Calculated properties

HSE12 run on pyrite-type zinc peroxide, (001) surface plane, t_film = 7.3 Å finished: computed lowest direct bandgap = 4.567 eV
HISS run on Cd2S5Zn3 in C2, monoclinic, (100) surface plane, t_film = 8.8 Å finished: computed lowest direct bandgap = 2.751 eV
hybrid DFT (HSE06) run on AlAs2B2P in Imm2, orthorhombic finished: computed lowest direct bandgap = 2.075 eV
HSE06+D3(BJ) run on Bi2Po3 in R-3m, rhombohedral, freestanding sheet, 3 layers thick finished: computed lowest direct bandgap = 0.400 eV
hybrid DFT (HSE06) run on Br4HgPb2 in C2/m, monoclinic finished: computed lowest direct bandgap = 2.082 eV
DFT (r2SCAN) run on GaInN3Y in P21, monoclinic, (100) surface plane, t_film = 10.6 Å finished: computed lowest direct bandgap = 1.784 eV
DFT (r2SCAN) run on CoPSe in P213, (001) surface, 13.8 Å film finished: computed lowest direct bandgap = 0.420 eV
HSEsol run on MgPSe3 in R-3, rhombohedral, freestanding sheet, 1-layer finished: computed lowest direct bandgap = 3.007 eV
hybrid DFT (HSE06) run on SeTe3W2 in P2/m, monoclinic, freestanding sheet, 4 layers thick finished: computed lowest direct bandgap = 1.408 eV, hole eff. mass (directional harmonic avg.) = 1.250 mₑ
hybrid DFT (HSE06) run on At2Pb in P63mc, hexagonal, freestanding sheet, 1-layer finished: computed lowest direct bandgap = 3.061 eV, hole eff. mass (directional harmonic avg.) = 0.918 mₑ
hybrid DFT (HSE06) run on SnGe4 in I41/a, (100) surface, 9.2 Å film, hydrogen-capped finished: computed lowest direct bandgap = 2.219 eV
hybrid DFT (HSE06) run on HgS3Zn2 in R3m, rhombohedral, (11-20) surface plane, t_film = 3.9 Å finished: computed lowest direct bandgap = 3.268 eV
EV93 run on antimony trisulfide in P21/m, monoclinic, freestanding sheet, 2 layers thick finished: computed lowest direct bandgap = 1.295 eV; vs experiment: bulk Sb2S3 (Pnma): smallest direct gap = 1.72 eV (single crystal, optical absorption)
HSE12 run on In2STe2 in Imm2, orthorhombic, (100) surface plane, t_film = 4.4 Å finished: computed lowest direct bandgap = 2.789 eV
hybrid DFT (HSE06) run on CsMoO6Te in P312, trigonal, (11-20) surface plane, t_film = 10.7 Å finished: computed lowest direct bandgap = 3.821 eV
HISS run on AsFrNa2S4 in I-42m, tetragonal finished: computed lowest direct bandgap = 3.871 eV
HSEsol run on Pb5SSe2Te2 in C2/m, monoclinic finished: computed lowest direct bandgap = 0.793 eV, hole eff. mass (directional harmonic avg.) = 0.150 mₑ
hybrid DFT (HSE06) run on FrK2NbO4 in I-42m, (100) surface, 13.0 Å film finished: computed lowest direct bandgap = 4.356 eV
hybrid DFT (HSE06) run on La2SnO5 in Pbam, (100) surface, 9.8 Å film finished: computed lowest direct bandgap = 3.734 eV
TM run on K2HOCl in P21/m finished: computed lowest direct bandgap = 3.657 eV
DFT (r2SCAN) run on Ga3PSb2 in P3m1, trigonal, (11-20) surface plane, t_film = 8.3 Å finished: computed lowest direct bandgap = 1.360 eV
SCAN+rVV10 run on alpha-cristobalite GeO2 in P41212 finished: computed lowest direct bandgap = 4.013 eV; vs experiment: GeO2 (rutile, P42/mnm): band gap = 4.6 eV
DFT (r2SCAN) run on Al3GaInP5 in Imm2, orthorhombic, (010) surface plane, t_film = 7.8 Å finished: computed lowest direct bandgap = 2.036 eV
HISS run on Cd3S3SeZn in Cm, monoclinic finished: computed lowest direct bandgap = 2.393 eV, hole eff. mass (directional harmonic avg.) = 0.467 mₑ
hybrid DFT (HSE06) run on Al2SSi in I-42d, tetragonal finished: computed lowest direct bandgap = 2.146 eV, hole eff. mass (directional harmonic avg.) = 0.580 mₑ
HSE06+D3 run on ZrSnS3Se in Pmn21, sheet, 5 layers finished: computed lowest direct bandgap = 1.404 eV
HSEsol run on CaAl2O4 in P21/m, (010) surface, 3.8 Å film finished: computed lowest direct bandgap = 5.306 eV
hybrid DFT (HSE06) run on KMgSbCl6 in P312, (11-20) surface, 13.4 Å film finished: computed lowest direct bandgap = 4.315 eV
HSE03 run on AuLaSn in P63mc, hexagonal, (11-20) surface plane, t_film = 4.8 Å finished: computed lowest direct bandgap = 0.212 eV
HSE03+SOC run on YScO3 in R-3 finished: computed lowest direct bandgap = 6.077 eV
PBE0@PBE run on lithium metasilicate in Cmc21, orthorhombic finished: computed lowest direct bandgap = 8.299 eV
DFT (r2SCAN) run on CdHgS2 in P-4m2, tetragonal, (100) surface plane, t_film = 18.6 Å finished: computed lowest direct bandgap = 0.970 eV